Relaxed structures from a DFT study of interstitial Ta in Al2SbAs (P-4m2)

They can include metastable forms and reference structures, such as a clean host or a free molecule. Learned potentials proposed many of the starting structures, and made any amorphous part.

A periodic cell (Al48As24Sb24Ta, charge +2, atomic moments summing to 1.8 μB), relaxed in r2SCAN+rVV10:
97
Lattice="0 8.3578 11.8363 8.3578 -12.5367 0 8.3578 12.5367 0" pbc="T T T"
Sb 8.335 -8.333 0.003
Ta 2.091 2.09 0.002
Sb 4.205 4.202 0.004
Sb 8.359 4.193 0.007
Sb 12.539 4.193 0.007
Al 8.368 -6.238 1.634
Al 4.173 -2.114 1.633
Al 8.362 -2.102 1.593
Al 12.537 -2.099 1.595
Al 8.387 2.087 1.578
Al 12.508 2.087 1.577
Al 4.171 6.299 1.633
Al 8.359 6.283 1.603
Al 12.538 6.284 1.601
Al 8.367 10.42 1.631
Al 8.215 -10.449 1.654
Al 4.324 2.087 1.655
As 2.09 2.091 2.889
As 6.27 -6.259 2.965
As 10.448 -6.244 2.974
As 6.276 -2.089 2.959
As 10.448 -2.084 2.955
As 6.344 2.082 3.014
As 10.447 2.085 2.963
As 14.553 2.082 3.012
As 6.268 6.277 2.964
As 10.449 6.262 2.957
As 6.265 10.447 2.958
As 10.448 10.429 2.969
Al 6.275 -4.17 4.331
Al 10.448 -4.151 4.337
Al 2.093 -0.021 4.296
Al 10.45 -0.004 4.32
Al 2.09 4.203 4.298
Al 6.275 4.206 4.337
Al 10.447 4.178 4.319
Al 14.62 4.205 4.336
Al 10.447 8.334 4.332
Al 6.266 8.366 4.332
Al 6.281 -0.035 4.355
Al 14.615 -0.035 4.353
Sb 8.365 -4.165 5.933
Sb 4.17 0.015 5.904
Sb 8.38 -0.011 5.938
Sb 12.521 -0.014 5.939
Sb 0.008 4.163 5.899
Sb 4.172 4.163 5.899
Sb 8.364 4.191 5.918
Sb 12.533 4.188 5.916
Sb 12.541 8.348 5.911
Sb 4.175 8.37 5.931
Sb 8.356 8.352 5.915
Sb 8.372 12.552 5.9
Al 8.337 -6.277 7.486
Al 8.336 -2.089 7.544
Al 4.174 2.09 7.514
Al 8.333 2.098 7.495
Al 12.565 2.096 7.495
Al 4.201 6.26 7.486
Al 8.364 6.273 7.517
Al 12.533 6.271 7.515
Al 4.206 10.445 7.544
Al 12.509 10.448 7.486
Al 8.391 10.453 7.488
Al 8.366 14.626 7.513
As 10.448 2.163 8.832
As 2.09 6.193 8.828
As 6.241 -2.084 8.86
As 6.264 2.092 8.875
As 6.268 6.264 8.873
As 10.448 6.279 8.876
As 14.627 6.263 8.872
As 6.3 10.453 8.859
As 10.45 10.453 8.881
As 6.275 14.628 8.876
As 10.448 14.62 8.874
As 10.449 -2.09 8.95
Al 6.236 -0.008 10.208
Al 10.449 0.141 10.187
Al 6.266 4.179 10.239
Al 14.627 4.179 10.239
Al 2.091 8.214 10.184
Al 6.302 8.369 10.2
Al 10.448 8.362 10.233
Al 14.596 8.369 10.199
Al 6.304 12.527 10.209
Al 10.449 12.54 10.239
Al 2.09 4.144 10.259
Al 10.448 4.217 10.257
Sb 4.185 4.19 11.835
Sb 8.352 4.167 11.829
Sb 12.543 4.17 11.832
Sb 4.206 8.335 11.834
Sb 8.358 8.345 11.835
Sb 12.54 8.346 11.833
Sb 16.693 8.335 11.834
Sb 8.352 16.723 11.833

A periodic cell (Al24As12Sb12Ta, charge +3, net moment 2 μB), relaxed in HSE06 with forces of up to 0.12 eV/Å left:
49
Lattice="-4.1789 -8.3578 -5.9181 4.1789 -8.3578 5.9181 -8.3578 4.1789 5.9181" pbc="T T T"
As -2.097 -10.497 -2.946
As -6.342 -6.296 -2.89
Al -2.125 -12.593 -1.617
Al -6.26 -8.415 -1.568
Al -2.099 -8.427 -1.613
Al -6.252 -4.162 -1.611
Al -2.113 -4.177 -1.625
Sb -4.171 -12.538 0.024
Sb -4.171 -8.373 0.01
Sb -0.019 -8.382 -0.01
Sb -8.362 -4.185 0.021
Sb -4.184 -4.21 -0.005
Sb -0.039 -4.21 -0.007
Sb -8.325 -8.379 0.052
Al -4.14 -10.455 1.606
Al 0.015 -10.442 1.616
Al -8.388 -6.299 1.638
Al -4.13 -6.286 1.582
Al -0.045 -6.299 1.589
Al -4.105 -2.115 1.565
Al 0.012 -2.149 1.621
Al -0.151 -14.665 1.661
Al -8.18 -2.153 1.765
As 2.05 -6.291 2.947
As -6.243 -6.166 2.911
As -10.446 -2.124 2.892
As -2.076 -10.465 2.956
As -6.257 -10.436 3.043
As 2.078 -10.449 2.977
As -2.097 -6.292 2.992
As -6.122 -2.091 3.041
As -2.065 -2.114 2.969
Al -6.278 -12.681 4.24
Al -6.313 -8.212 4.204
Al -2.082 -8.394 4.304
Al 2.045 -8.344 4.298
Al -2.068 -4.198 4.33
Al -6.242 -4.172 4.404
Al -6.256 -0.015 4.407
Ta -6.244 -10.447 5.939
Sb -8.359 -8.377 5.912
Sb -4.211 -8.41 5.937
Sb -0.014 -8.377 5.927
Sb -8.36 4.14 5.907
Sb -4.131 -4.195 5.964
Al -4.22 -6.279 7.547
Al -0.003 -6.284 7.483
Al -4.215 -2.109 7.564
As -2.087 -6.372 8.846

A periodic cell (Al24As12Sb12Ta, charge +2, net moment 3 μB), relaxed in HSE06:
49
Lattice="-4.1789 -8.3578 -5.9181 4.1789 -8.3578 5.9181 -8.3578 4.1789 5.9181" pbc="T T T"
As -2.098 -10.491 -2.941
As -6.344 -6.295 -2.888
Al -2.118 -12.586 -1.602
Al -6.266 -8.413 -1.564
Al -2.103 -8.412 -1.61
Al -6.247 -4.159 -1.602
Al -2.1 -4.181 -1.627
Sb -0.007 -12.555 0.007
Sb -4.178 -12.538 0.028
Sb -8.337 -8.385 0.049
Sb -4.172 -8.38 0.014
Sb -0.019 -8.373 -0.007
Sb -8.348 -4.198 0.01
Sb -4.169 -4.212 -0.005
Sb -0.028 -4.202 -0.005
Al -4.151 -10.456 1.622
Al 0.023 -10.442 1.606
Al -8.392 -6.294 1.625
Al -4.147 -6.289 1.589
Al -0.031 -6.289 1.59
Al -4.132 -2.119 1.577
Al 0.008 -2.136 1.62
Al -0.146 -14.656 1.669
Al -8.219 -2.107 1.688
As -6.262 -6.205 2.922
As -10.461 -2.12 2.902
As -6.256 -10.451 3.044
As -2.068 -10.462 2.952
As 2.084 -10.447 2.975
As -2.092 -6.288 2.983
As 2.061 -6.286 2.954
As -6.176 -2.11 3.016
As -2.075 -2.115 2.97
Al -6.259 -12.689 4.253
Al -2.07 -8.39 4.303
Al 2.071 -8.345 4.309
Al -6.266 -8.233 4.264
Al -2.077 -4.199 4.333
Al -6.253 -4.187 4.381
Al -6.258 -0.033 4.386
Ta -6.264 -10.468 5.936
Sb -4.173 -8.369 5.926
Sb 0.002 -8.383 5.924
Sb -8.354 4.141 5.916
Sb -4.149 -4.187 5.956
Al -4.217 -6.273 7.535
Al -0.007 -6.289 7.487
Al -4.198 -2.11 7.567
As -2.094 -6.371 8.845

A periodic cell (Al24As12Sb12Ta, charge +1, net moment 2 μB), relaxed in HSE06:
49
Lattice="-4.1789 -8.3578 -5.9181 4.1789 -8.3578 5.9181 -8.3578 4.1789 5.9181" pbc="T T T"
As -2.101 -10.45 -2.968
As -6.296 -6.283 -2.944
Al -2.107 -12.545 -1.634
Al -6.261 -8.381 -1.589
Al -2.091 -8.384 -1.608
Al -6.258 -4.163 -1.629
Al -2.112 -4.165 -1.623
Sb -4.171 -12.527 -0.004
Sb -0.039 -12.498 -0.006
Sb -4.173 -8.37 0.006
Sb -0.012 -8.363 0.001
Sb -8.338 -8.348 0.022
Sb -8.343 -4.174 -0.013
Sb -4.186 -4.195 -0.007
Sb -0.029 -4.171 -0.011
Al -0.066 -14.587 1.631
Al -4.16 -10.456 1.607
Al 0.013 -10.432 1.617
Al -8.376 -6.253 1.61
Al -4.158 -6.277 1.586
Al -0.024 -6.264 1.577
Al -4.153 -2.1 1.572
Al 0.004 -2.09 1.595
Al -8.275 -2.118 1.685
As 2.07 -6.261 2.937
As -6.26 -6.224 2.936
As -10.449 -2.1 2.941
As -6.251 -10.444 3.008
As -2.081 -10.44 2.953
As 2.088 -10.429 2.974
As -2.09 -6.271 2.97
As -6.206 -2.096 3
As -2.082 -2.094 2.954
Al -6.228 -12.639 4.234
Al -2.088 -8.369 4.309
Al -6.314 -8.266 4.28
Al 2.089 -8.32 4.304
Al -2.085 -4.18 4.321
Al -6.258 -4.18 4.364
Al -6.264 -0.008 4.361
Ta -6.267 -10.444 5.929
Sb -4.184 -8.365 5.925
Sb 0.005 -8.365 5.907
Sb -4.157 -4.166 5.945
Al -4.216 -6.266 7.518
Al 0.008 -6.272 7.474
Al -4.183 -2.074 7.545
As -2.087 -6.339 8.83
Sb -4.151 -4.189 11.804

A periodic cell (Al24As12Sb12Ta, charge +5), relaxed in HSE06:
49
Lattice="-4.1789 -8.3578 -5.9181 4.1789 -8.3578 5.9181 -8.3578 4.1789 5.9181" pbc="T T T"
As -2.122 -10.431 -2.957
As -6.358 -6.311 -2.93
As -2.134 -6.331 -2.939
Al -6.12 -4.178 -1.742
Al -6.304 -8.386 -1.572
Al -2.118 -12.77 -1.472
Al -2.156 -3.996 -1.46
Al -2.124 -8.395 -1.335
Sb -8.296 -4.176 0.007
Sb -0.006 -4.23 0.002
Sb -4.279 -8.383 0.067
Sb -4.255 -4.231 0.067
Ta -10.466 -4.198 1.527
Al -0.159 -14.542 1.623
Al -4.188 -10.488 1.608
Al -0.048 -10.461 1.61
Al -4.175 -6.315 1.648
Al -0.062 -6.298 1.629
Al -0.172 -2.213 1.645
Al -4.206 -2.099 1.6
Al -8.233 -6.385 1.664
Al -8.249 -1.992 1.679
As -6.26 -10.454 2.978
As -2.121 -10.433 2.962
As -6.229 -6.284 3.04
As -2.107 -6.3 2.989
As -6.235 -2.103 3.035
As -2.168 -2.11 3.014
Al -6.274 -12.557 4.211
Al 1.875 -8.378 4.165
Al -6.229 -8.396 4.341
Al -2.068 -8.371 4.337
Al -2.125 -4.226 4.32
Al -6.27 0.006 4.339
Al -6.242 -4.194 4.36
Sb -4.155 -8.37 5.934
Sb 4.084 -8.383 5.897
Sb -8.326 -8.347 5.903
Sb -4.169 -4.2 5.934
Sb -0.053 -4.166 5.907
Sb -4.206 -0.024 5.941
Sb 0 -8.372 5.961
Sb -8.305 -4.194 5.956
Al -4.154 -6.271 7.505
Al -0.038 -6.25 7.478
Al -4.144 -2.13 7.504
As -6.267 -6.294 8.818
As -6.255 -2.115 8.81
As -2.088 -6.3 8.888

A periodic cell (Al24As12Sb12Ta, charge +4, net moment 1 μB), relaxed in HSE06 with forces of up to 0.11 eV/Å left:
49
Lattice="-4.1789 -8.3578 -5.9181 4.1789 -8.3578 5.9181 -8.3578 4.1789 5.9181" pbc="T T T"
As -2.093 -10.491 -2.951
As -6.37 -6.311 -2.879
Al -2.127 -12.58 -1.62
Al -6.26 -8.432 -1.567
Al -2.096 -8.438 -1.602
Al -6.243 -4.162 -1.622
Al -2.126 -4.166 -1.618
Sb -0.002 -12.557 0.013
Sb -4.169 -12.534 0.025
Sb -8.327 -8.368 0.046
Sb -4.176 -8.371 0.012
Sb -0.018 -8.379 -0.001
Sb -12.496 -4.187 -0.018
Sb -8.373 -4.183 0.001
Sb -4.194 -4.221 0.001
Sb -0.047 -4.209 -0.006
Al -4.126 -10.457 1.606
Al 0.021 -10.425 1.635
Al -8.382 -6.298 1.644
Al -4.127 -6.295 1.589
Al -0.043 -6.295 1.598
Al -4.107 -2.123 1.562
Al 0.017 -2.148 1.618
Al -0.168 -14.623 1.701
Al -8.193 -2.139 1.763
As -6.24 -6.174 2.914
As -10.461 -2.124 2.888
As -2.073 -10.462 2.96
As 2.082 -10.436 2.994
As -2.099 -6.29 2.997
As 2.056 -6.279 2.952
As -6.131 -2.11 3.032
As -2.067 -2.111 2.957
As -6.25 -10.453 3.056
Al -6.244 -12.719 4.177
Al -6.32 -8.213 4.222
Al -2.062 -8.39 4.298
Al 2.051 -8.322 4.306
Al -2.06 -4.194 4.322
Al -6.248 -4.181 4.408
Al -6.266 -0.044 4.413
Ta -6.249 -10.47 5.933
Sb -4.211 -8.405 5.931
Sb -0.007 -8.386 5.931
Sb -4.122 -4.181 5.958
Al -4.241 -6.259 7.54
Al -0.005 -6.283 7.466
Al -4.219 -2.097 7.561
As -2.098 -6.423 8.817

A periodic cell (Al24As12Sb12Ta, charge -1, net moment 2 μB), relaxed in HSE06:
49
Lattice="-4.1789 -8.3578 -5.9181 4.1789 -8.3578 5.9181 -8.3578 4.1789 5.9181" pbc="T T T"
As -2.099 -10.45 -2.964
As -6.298 -6.284 -2.961
Al -2.107 -12.544 -1.619
Al -6.268 -8.375 -1.599
Al -2.088 -8.367 -1.621
Al -6.25 -4.17 -1.635
Al -2.095 -4.183 -1.64
Sb -0.038 -12.505 -0.004
Sb -8.34 -8.352 0.023
Sb -4.176 -8.366 0.006
Sb -0.007 -8.358 -0.001
Sb -8.306 -4.206 -0.01
Sb -4.167 -4.192 -0.017
Sb -0.012 -4.185 -0.014
Al -0.063 -14.604 1.61
Al -4.182 -10.459 1.621
Al 0.009 -10.438 1.608
Al -8.367 -6.258 1.615
Al -4.165 -6.268 1.593
Al -0.018 -6.267 1.587
Al -8.291 -2.129 1.632
Al -4.156 -2.1 1.578
Al 0.014 -2.094 1.585
As -2.088 -10.44 2.949
As 2.076 -6.262 2.944
As -10.457 -2.101 2.927
As -2.078 -2.095 2.947
As -6.253 -10.43 3.027
As 2.081 -10.431 2.973
As -2.092 -6.275 2.976
As -6.259 -6.222 2.952
As -6.221 -2.086 2.974
Al -6.2 -12.623 4.276
Al -2.101 -8.376 4.324
Al -6.304 -8.268 4.299
Al 2.093 -8.326 4.315
Al -6.257 -4.162 4.339
Al -2.103 -4.178 4.32
Al -6.255 -0.005 4.338
Ta -6.262 -10.451 5.926
Sb 0.002 -8.364 5.907
Sb -4.189 -8.34 5.926
Sb -0.011 -4.175 5.917
Sb -4.173 -4.155 5.951
Al -4.218 -6.259 7.523
Al -0.016 -6.276 7.496
Al -4.165 -2.068 7.56
As -2.101 -6.317 8.852
Sb -4.155 -4.201 11.804

A periodic cell (Al24As12Sb12Ta, charge -1), relaxed in HSE06:
49
Lattice="-4.1789 -8.3578 -5.9181 4.1789 -8.3578 5.9181 -8.3578 4.1789 5.9181" pbc="T T T"
As -2.109 -10.447 -2.953
As -6.261 -6.282 -2.971
As -2.092 -6.276 -2.952
Al -2.09 -12.552 -1.616
Al -6.275 -8.369 -1.592
Al -2.094 -8.365 -1.608
Al -6.259 -4.169 -1.625
Al -2.09 -4.179 -1.624
Sb -0.026 -12.517 -0.005
Sb -4.179 -8.366 0.004
Sb -0.012 -8.367 0.003
Sb -8.35 -8.347 0.02
Sb -8.31 -4.196 0.003
Sb -4.175 -4.186 -0.013
Sb -0.009 -4.17 -0.006
Al -0.013 -14.641 1.604
Al -4.177 -10.457 1.603
Al 0.005 -10.457 1.599
Al -8.377 -6.254 1.611
Al -4.172 -6.266 1.591
Al -0.011 -6.265 1.573
Al -8.326 -2.09 1.634
Al -4.177 -2.094 1.573
Al -0.005 -2.082 1.597
As -2.09 -10.44 2.948
As -6.257 -10.426 2.957
As 2.077 -10.442 2.967
As -6.266 -6.261 2.967
As -2.085 -6.268 2.959
As -6.25 -2.087 2.978
As -2.1 -2.098 2.962
Al -6.236 -12.557 4.284
Al -2.102 -8.365 4.319
Al -6.259 -8.33 4.306
Al 2.094 -8.337 4.305
Al -6.271 -4.184 4.34
Al -2.102 -4.186 4.329
Al -6.259 0.013 4.341
Ta -6.257 -10.448 5.924
Sb 0.003 -8.361 5.902
Sb -4.163 -8.323 5.94
Sb -4.185 -4.174 5.939
Sb 0 -4.179 5.909
Al -4.197 -6.263 7.539
Al 0.01 -6.275 7.49
Al -4.173 -2.082 7.532
As -2.071 -6.274 8.874
As -6.28 -2.086 8.854
Sb -4.175 -4.214 11.803

A periodic cell (Al24As12Sb12Ta, net moment 3 μB), relaxed in HSE06:
49
Lattice="-4.1789 -8.3578 -5.9181 4.1789 -8.3578 5.9181 -8.3578 4.1789 5.9181" pbc="T T T"
As -6.315 -6.284 -2.953
Al -2.103 -12.541 -1.631
Al -6.269 -8.375 -1.593
Al -2.087 -8.377 -1.606
Al -6.271 -4.168 -1.633
Al -2.105 -4.173 -1.626
Sb -4.176 -12.531 -0.004
Sb -0.036 -12.5 -0.007
Sb -4.178 -8.363 0.006
Sb -0.002 -8.36 0.001
Sb -8.336 -8.343 0.033
Sb -8.357 -4.164 -0.016
Sb -4.187 -4.192 -0.017
Sb -0.018 -4.176 -0.01
Al -0.065 -14.589 1.641
Al -4.176 -10.457 1.61
Al 0.007 -10.436 1.616
Al -4.161 -6.266 1.587
Al -0.022 -6.265 1.584
Al -8.363 -6.239 1.614
Al -4.139 -2.099 1.572
Al 0.014 -2.09 1.596
Al -8.274 -2.113 1.696
As 2.075 -6.261 2.94
As -6.253 -6.203 2.943
As -10.449 -2.102 2.941
As -6.253 -10.444 3.022
As -2.091 -10.441 2.951
As 2.084 -10.435 2.97
As -10.45 -6.266 2.951
As -2.093 -6.27 2.972
As -6.185 -2.095 2.991
As -2.073 -2.092 2.952
Al -6.233 -12.648 4.219
Al -2.095 -8.371 4.31
Al -6.316 -8.262 4.265
Al 2.097 -8.327 4.302
Al -2.091 -4.176 4.321
Al -6.246 -4.165 4.356
Al -6.254 -0.021 4.353
Ta -6.275 -10.445 5.931
Sb -4.195 -8.371 5.918
Sb 0.007 -8.367 5.898
Sb -4.155 -4.171 5.956
Al -4.216 -6.279 7.521
Al -0.014 -6.28 7.48
Al -4.171 -2.073 7.553
As -2.098 -6.361 8.835
Sb -4.147 -4.193 11.805

A periodic cell (Al24As12Sb12Ta, net moment 1 μB), relaxed in HSE06 with forces of up to 0.12 eV/Å left:
49
Lattice="-4.1789 -8.3578 -5.9181 4.1789 -8.3578 5.9181 -8.3578 4.1789 5.9181" pbc="T T T"
As -2.103 -10.455 -2.953
As -6.279 -6.279 -2.96
Al -2.117 -12.55 -1.612
Al -6.267 -8.375 -1.593
Al -2.088 -8.377 -1.604
Al -6.25 -4.157 -1.629
Al -2.099 -4.172 -1.622
Sb -0.047 -12.495 -0.012
Sb -8.341 -8.354 0.02
Sb -4.179 -8.369 0.006
Sb -0.008 -8.351 -0.002
Sb -8.306 -4.216 -0.015
Sb -4.174 -4.19 -0.013
Sb -0.013 -4.184 -0.014
Al -0.05 -14.593 1.597
Al -4.175 -10.457 1.618
Al 0.023 -10.43 1.597
Al -8.378 -6.262 1.609
Al -4.162 -6.27 1.584
Al -0.019 -6.264 1.58
Al -8.301 -2.121 1.628
Al -4.168 -2.097 1.57
Al 0.017 -2.095 1.58
As -2.073 -10.439 2.934
As 2.074 -6.259 2.939
As -10.449 -2.099 2.943
As -2.082 -2.093 2.942
As -6.258 -10.443 3.03
As 2.086 -10.43 2.98
As -2.092 -6.275 2.973
As -6.26 -6.236 2.952
As -6.24 -2.095 2.978
Al -6.218 -12.631 4.284
Al -2.089 -8.38 4.319
Al -6.306 -8.272 4.317
Al 2.082 -8.319 4.314
Al -2.094 -4.178 4.323
Al -6.259 -4.176 4.358
Al -6.259 -0.005 4.35
Ta -6.26 -10.448 5.933
Sb 0.001 -8.368 5.907
Sb -4.169 -8.325 5.926
Sb -4.165 -4.157 5.946
Sb -0.015 -4.171 5.924
Al -4.218 -6.256 7.518
Al 0.005 -6.279 7.478
Al -4.174 -2.072 7.548
As -2.087 -6.316 8.845
Sb -4.171 -4.205 11.797

A periodic cell (Al24As12Sb12Ta, charge +3, net moment 2 μB), relaxed in DD-RSH-CAM with forces of up to 0.10 eV/Å left:
49
Lattice="-4.1789 -8.3578 -5.9181 4.1789 -8.3578 5.9181 -8.3578 4.1789 5.9181" pbc="T T T"
As -2.098 -10.496 -2.946
As -6.343 -6.296 -2.889
Al -2.125 -12.593 -1.618
Al -6.26 -8.415 -1.569
Al -2.1 -8.425 -1.616
Al -6.252 -4.163 -1.612
Al -2.114 -4.179 -1.628
Sb -4.171 -12.537 0.025
Sb -4.171 -8.373 0.011
Sb -0.02 -8.382 -0.01
Sb -8.36 -4.187 0.021
Sb -4.183 -4.21 -0.005
Sb -0.04 -4.21 -0.008
Sb -8.324 -8.38 0.052
Al -4.142 -10.455 1.609
Al 0.014 -10.442 1.616
Al -8.387 -6.299 1.639
Al -4.13 -6.287 1.583
Al -0.045 -6.3 1.59
Al -4.104 -2.114 1.566
Al 0.011 -2.148 1.62
Al -0.152 -14.665 1.661
Al -8.179 -2.152 1.763
As 2.05 -6.292 2.947
As -6.243 -6.164 2.911
As -10.447 -2.125 2.89
As -2.077 -10.465 2.956
As -6.257 -10.436 3.044
As 2.077 -10.449 2.977
As -2.097 -6.292 2.992
As -6.121 -2.091 3.042
As -2.065 -2.114 2.969
Al -6.278 -12.682 4.24
Al -6.312 -8.211 4.205
Al -2.082 -8.394 4.303
Al 2.045 -8.345 4.298
Al -2.068 -4.198 4.329
Al -6.242 -4.172 4.403
Al -6.256 -0.015 4.406
Ta -6.244 -10.447 5.939
Sb -8.361 -8.376 5.912
Sb -4.207 -8.406 5.937
Sb -0.015 -8.377 5.927
Sb -8.362 4.138 5.906
Sb -4.129 -4.194 5.965
Al -4.22 -6.28 7.548
Al -0.003 -6.283 7.484
Al -4.214 -2.11 7.566
As -2.087 -6.373 8.845

A periodic cell (Al24As12Sb12Ta, charge +2, net moment 3 μB), relaxed in DD-RSH-CAM:
49
Lattice="-4.1789 -8.3578 -5.9181 4.1789 -8.3578 5.9181 -8.3578 4.1789 5.9181" pbc="T T T"
As -2.099 -10.491 -2.941
As -6.346 -6.295 -2.887
Al -2.118 -12.586 -1.602
Al -6.266 -8.413 -1.565
Al -2.103 -8.41 -1.612
Al -6.247 -4.159 -1.603
Al -2.1 -4.183 -1.629
Sb -0.009 -12.554 0.007
Sb -4.178 -12.537 0.029
Sb -8.336 -8.385 0.049
Sb -4.172 -8.38 0.014
Sb -0.02 -8.373 -0.008
Sb -8.346 -4.199 0.01
Sb -4.168 -4.212 -0.005
Sb -0.029 -4.202 -0.005
Al -4.152 -10.456 1.623
Al 0.023 -10.442 1.606
Al -8.392 -6.294 1.626
Al -4.147 -6.289 1.589
Al -0.031 -6.289 1.591
Al -4.131 -2.119 1.578
Al 0.008 -2.136 1.62
Al -0.148 -14.657 1.669
Al -8.218 -2.107 1.689
As -6.262 -6.203 2.921
As -10.461 -2.12 2.901
As -6.256 -10.45 3.046
As -2.068 -10.463 2.952
As 2.083 -10.447 2.976
As -2.092 -6.288 2.983
As 2.062 -6.286 2.954
As -6.174 -2.11 3.017
As -2.075 -2.115 2.97
Al -6.259 -12.691 4.253
Al -2.07 -8.39 4.302
Al 2.071 -8.346 4.308
Al -6.267 -8.232 4.263
Al -2.077 -4.199 4.332
Al -6.252 -4.187 4.381
Al -6.258 -0.034 4.386
Ta -6.265 -10.467 5.936
Sb -4.172 -8.367 5.925
Sb 0.001 -8.383 5.924
Sb -8.355 4.14 5.916
Sb -4.147 -4.186 5.956
Al -4.217 -6.273 7.536
Al -0.007 -6.289 7.488
Al -4.197 -2.11 7.569
As -2.094 -6.373 8.844

A periodic cell (Al24As12Sb12Ta, charge +1, net moment 2 μB), relaxed in DD-RSH-CAM:
49
Lattice="-4.1789 -8.3578 -5.9181 4.1789 -8.3578 5.9181 -8.3578 4.1789 5.9181" pbc="T T T"
As -2.101 -10.449 -2.968
As -6.298 -6.284 -2.943
Al -2.107 -12.545 -1.635
Al -6.261 -8.381 -1.59
Al -2.091 -8.383 -1.61
Al -6.258 -4.163 -1.63
Al -2.113 -4.167 -1.626
Sb -4.171 -12.526 -0.004
Sb -0.04 -12.497 -0.006
Sb -4.173 -8.37 0.006
Sb -0.013 -8.363 0.001
Sb -8.337 -8.348 0.023
Sb -8.343 -4.173 -0.013
Sb -4.186 -4.196 -0.007
Sb -0.03 -4.171 -0.012
Al -0.069 -14.588 1.63
Al -4.161 -10.456 1.609
Al 0.013 -10.432 1.618
Al -8.376 -6.253 1.611
Al -4.157 -6.277 1.586
Al -0.024 -6.264 1.578
Al -4.153 -2.101 1.573
Al 0.004 -2.091 1.596
Al -8.271 -2.116 1.686
As 2.07 -6.261 2.936
As -6.259 -6.222 2.935
As -10.449 -2.101 2.937
As -6.251 -10.444 3.012
As -2.081 -10.44 2.954
As 2.088 -10.429 2.975
As -2.09 -6.271 2.97
As -6.203 -2.096 3.002
As -2.082 -2.094 2.954
Al -6.229 -12.641 4.233
Al -2.088 -8.369 4.308
Al -6.314 -8.264 4.28
Al 2.089 -8.32 4.303
Al -2.085 -4.18 4.32
Al -6.258 -4.18 4.365
Al -6.264 -0.009 4.362
Ta -6.268 -10.444 5.928
Sb -4.183 -8.364 5.924
Sb 0.005 -8.366 5.908
Sb -4.156 -4.165 5.946
Al -4.216 -6.265 7.519
Al 0.007 -6.271 7.474
Al -4.181 -2.074 7.548
As -2.087 -6.342 8.829
Sb -4.151 -4.191 11.804

A periodic cell (Al24As12Sb12Ta, charge +5), relaxed in DD-RSH-CAM:
49
Lattice="-4.1789 -8.3578 -5.9181 4.1789 -8.3578 5.9181 -8.3578 4.1789 5.9181" pbc="T T T"
As -2.123 -10.436 -2.952
As -6.359 -6.312 -2.932
As -2.136 -6.327 -2.933
Al -6.119 -4.179 -1.745
Al -6.305 -8.386 -1.574
Al -2.116 -12.768 -1.474
Al -2.157 -3.998 -1.462
Al -2.124 -8.395 -1.339
Sb -8.288 -4.174 0.003
Sb -0.006 -4.229 0.001
Sb -4.28 -8.383 0.066
Sb -4.256 -4.232 0.069
Ta -10.466 -4.198 1.53
Al -0.156 -14.546 1.624
Al -4.189 -10.488 1.609
Al -0.048 -10.461 1.609
Al -4.176 -6.316 1.649
Al -0.062 -6.298 1.63
Al -0.168 -2.21 1.646
Al -4.206 -2.099 1.602
Al -8.237 -6.381 1.666
Al -8.254 -1.996 1.683
As -6.26 -10.455 2.98
As -2.121 -10.432 2.961
As -6.23 -6.284 3.04
As -2.107 -6.3 2.989
As -6.236 -2.103 3.035
As -2.168 -2.11 3.013
Al -6.274 -12.557 4.218
Al 1.875 -8.378 4.162
Al -6.228 -8.396 4.34
Al -2.067 -8.371 4.336
Al -2.125 -4.225 4.318
Al -6.271 0.006 4.338
Al -6.242 -4.195 4.358
Sb -4.155 -8.372 5.935
Sb 4.076 -8.384 5.893
Sb -8.325 -8.348 5.902
Sb -4.169 -4.2 5.934
Sb -0.053 -4.164 5.906
Sb -4.207 -0.022 5.942
Sb 0.001 -8.372 5.962
Sb -8.304 -4.193 5.955
Al -4.152 -6.273 7.506
Al -0.039 -6.248 7.479
Al -4.142 -2.129 7.505
As -6.266 -6.295 8.816
As -6.254 -2.114 8.807
As -2.087 -6.298 8.89

A periodic cell (Al24As12Sb12Ta, charge +4, net moment 1 μB), relaxed in DD-RSH-CAM with forces of up to 0.10 eV/Å left:
49
Lattice="-4.1789 -8.3578 -5.9181 4.1789 -8.3578 5.9181 -8.3578 4.1789 5.9181" pbc="T T T"
As -2.093 -10.491 -2.951
As -6.37 -6.311 -2.878
Al -2.126 -12.579 -1.621
Al -6.26 -8.431 -1.569
Al -2.097 -8.436 -1.607
Al -6.245 -4.163 -1.622
Al -2.125 -4.169 -1.622
Sb -0.003 -12.556 0.013
Sb -4.169 -12.533 0.024
Sb -8.327 -8.368 0.047
Sb -4.176 -8.371 0.012
Sb -0.019 -8.379 -0.001
Sb -12.498 -4.192 -0.021
Sb -8.371 -4.183 0.001
Sb -4.193 -4.222 0.001
Sb -0.047 -4.209 -0.006
Al -4.129 -10.456 1.611
Al 0.02 -10.426 1.635
Al -8.382 -6.296 1.645
Al -4.128 -6.295 1.591
Al -0.042 -6.295 1.599
Al -4.107 -2.123 1.563
Al 0.017 -2.147 1.618
Al -0.167 -14.626 1.698
Al -8.194 -2.136 1.762
As -6.24 -6.174 2.914
As -10.462 -2.125 2.887
As -2.073 -10.461 2.961
As 2.081 -10.437 2.994
As -2.098 -6.29 2.997
As 2.056 -6.279 2.952
As -6.13 -2.11 3.032
As -2.066 -2.111 2.957
As -6.251 -10.452 3.056
Al -6.245 -12.719 4.178
Al -6.318 -8.213 4.224
Al -2.064 -8.39 4.298
Al 2.052 -8.322 4.306
Al -2.061 -4.194 4.321
Al -6.248 -4.181 4.406
Al -6.266 -0.044 4.412
Ta -6.25 -10.471 5.933
Sb -4.208 -8.401 5.932
Sb -0.008 -8.387 5.931
Sb -4.122 -4.18 5.959
Al -4.24 -6.26 7.542
Al -0.004 -6.283 7.469
Al -4.217 -2.097 7.564
As -2.097 -6.425 8.817
